DFT results

Y3RuZn2 in #123 was studied in GGA-PBEsol, where its bulk modulus equals 81 GPa.